DFT results

Within LAK on r2SCAN geometries, a Ga atom (bonded to 5 O; 2.07 Å from the defect) at an O vacancy holding two H (charge 0; as two H on metals; the missing O was bonded to 3 Ga; nearest metals Ga at 1.6 Å, Ga at 2.1 Å, Ga at 2.8 Å, Ga at 2.9 Å and Zn at 3.3 Å) in amorphous InGaZnO4 (cooled at 3 K/ps) (remark: such values missed their lab check; a learned potential made the glass; includes a lasting rearrangement of the glass) is found to have a ⁷¹Ga quadrupole coupling constant (C_Q) of 21.8 MHz.